Computed values

one Y atom on free-standing monolayer h-BN with a 21.8° tilt boundary of pentagons and heptagons, with N-N bonds / HSE06+rVV10 on r2SCAN+rVV10 geometries (remark: not checked against measurements; the highest hop lies on one face, not in the crossing) / barrier to pass through the sheet from its deepest site: 3.15 eV
single Re atom on freestanding monolayer 1H-WSe2 with an O_Se substitutional defect in the upper face / r2SCAN+rVV10 (remark: not checked against measurements; leaving the opening costs more; a lower state that displaces an atom of the sheet isn't counted) / barrier to pass through the sheet from its deepest site: 1.37 eV
single V atom on free-standing ML 1T-PtS2 with a top-bottom S vacancy pair at the shortest possible separation / HSE06+rVV10 on r2SCAN+rVV10 geometries (remark: not checked against measurements; may not be converged; the empty opening is metastable; a lower state that displaces an atom of the sheet isn't counted) / barrier to pass through the sheet from its deepest site: 0.64 eV
one Nb atom on a substrate-free InSe single layer with an isolated Se vacancy in the uppermost Se plane / HSE06+rVV10 on r2SCAN+rVV10 geometries (remark: not checked against measurements; the highest hop lies on one face, not in the crossing; assumes that the spin changes freely) / barrier to pass through the sheet from its deepest site: 2.08 eV